Computed values

CrTa₄ [#87], (100) facet, 7.2 Å film
functional: DFT (r2SCAN)
work function: 4.00 eV